Calculated properties

r2SCAN on r2SCAN+rVV10 geometries run on Si0.5Ge0.5(100)-(2×1):H with one H per dimer atom, surface Ge atom (bonded to H and 2 Ge, and to Al of the adsorbate; 0.2 Å above the adsorbate-free surface's top heavy atom) beside reacted AlMe2(OiPr) (inserted into a surface Ge-Si bond), coverage 0.82 per nm² (remark: one random arrangement of the alloy; other products may be lower) finished: Bader charge of Ge (ground state) = -0.18 e, Bader charge of Ge (with the core hole, counting its charge) = -0.29 e
PBEsol + Boltzmann transport run on Al-terminated CsCl-type NiAl(100) with an ordered adlayer of one H atom per primitive surface cell, primitive surface cell (remark: the same calculation in r2SCAN missed its lab check on pure metals; the layer's order was imposed; the layer has no moiré or disorder to scatter from) finished: diffuseness 1 - p of electron scattering (share of drift momentum lost, 0 if specular) = 0.011, added resistivity times thickness per surface of a thick film = 0.13 μΩ cm nm
rev-vdW-DF2 run on CH3CH(CH3)NH2 adsorbed on the Ni/Si-terminated NiSi(111) surface finished: shortest bond from adsorbate N to surface Si = 1.96 Å, C-C bond length within the adsorbate = 1.52 Å, C-N bond length within the adsorbate = 1.51 Å
ωB97M-V//ωB97X-D3(BJ) run on PO2 + H⁺ + 2e⁻ channel in the electron ionization of gas-phase PO2H (remark: not checked against measurements) finished: thermochemical threshold energy at 0 K = 16.87 eV